Calculated properties

HSE06 run on LiCl (F-43m), (110) face, 7.7 Å thick layer finished: valence band maximum below the vacuum level = 8.55 eV
HSE12 run on CsK2Cl3 (Immm), (010) surface, 9.8 Å film finished: valence band maximum below the vacuum level = 7.13 eV
optB88-vdW run on CaO2 (Immm), (001) face, 13.7 Å thick layer finished: valence band maximum below the vacuum level = 4.22 eV
PBEsol run on Mg3V2O8 (R-3m), (0001) face, 4.6 Å thick layer finished: valence band maximum below the vacuum level = 4.10 eV
vdW-DF3-opt2 run on Cd4ZnSeTe4 (R3m), (11-20) face, 8.9 Å thick layer finished: valence band maximum below the vacuum level = 5.50 eV
r2SCAN run on Cs2GeSeTe (P21/m), (010) face, 6.6 Å thick layer finished: valence band maximum below the vacuum level = 3.66 eV
HSE12 run on RaPo (Fm-3m), (001) surface, 14.6 Å film finished: valence band maximum below the vacuum level = 4.70 eV
LDA run on BaGaGeH (P3m1), (11-20) face, 8.6 Å thick layer finished: valence band maximum below the vacuum level = 3.56 eV
r2SCAN run on Hg2Zn2S3Se (Cm), (010) face, 4.0 Å thick layer finished: valence band maximum below the vacuum level = 6.14 eV
r2SCAN run on CdZnO2 (Pna21), (010) surface, 3.4 Å film finished: valence band maximum below the vacuum level = 6.39 eV
PBEsol run on SrMg2As2 (P-3m1), (11-20) face, 8.8 Å thick layer finished: valence band maximum below the vacuum level = 4.28 eV
r²SCAN+rVV10 run on WMoTe4 (Cmm2), two-dimensional structure, number of layers: 2 finished: valence band maximum below the vacuum level = 4.98 eV
HSE06 run on BaIrAlO6 (P312), (11-20) face, 7.6 Å thick layer finished: valence band maximum below the vacuum level = 6.84 eV
r2SCAN run on Tl2HgGeTe4 (I-42m), (100) surface, 12.5 Å film finished: valence band maximum below the vacuum level = 5.36 eV
PBEsol run on Pb3Se2Te (P-3m1), (10-10) face, 11.4 Å thick layer finished: valence band maximum below the vacuum level = 4.84 eV
r2SCAN run on SrMgSn (Pnma), (001) surface, 17.5 Å film finished: valence band maximum below the vacuum level = 2.36 eV
rVV10 run on MnNi2S6 (C2/m), two-dimensional structure, number of layers: 2 finished: valence band maximum below the vacuum level = 5.88 eV
WC run on Hg2Zn2SeTe3 (P3m1), (11-20) surface, 10.9 Å film finished: valence band maximum below the vacuum level = 5.13 eV
HSE06 run on CsLiCd3O4 (Cm), (010) face, 7.5 Å thick layer finished: valence band maximum below the vacuum level = 5.34 eV
PBEsol run on FrCuO (Cmcm), (100) face, 15.2 Å thick layer finished: valence band maximum below the vacuum level = 2.41 eV
r2SCAN run on Hf2Pt2S3Se5, sulfur-site arsenic (As(S)) (site 1 of 3) in a sheet, 1/9 substitution finished: valence band maximum below the vacuum level = 5.88 eV
HSEsol run on ZrSnTe4 (Imma), (110) surface, 8.4 Å film (remark: doubtful: this k-mesh is coarse for a metal) finished: valence band maximum below the vacuum level = 5.75 eV
HISS run on Pb4O2SBr2 (C2/m), (010) surface, 4.1 Å film finished: valence band maximum below the vacuum level = 5.97 eV
r2SCAN run on InGa2As2Sb (Cm), (010) face, 6.3 Å thick layer finished: valence band maximum below the vacuum level = 5.10 eV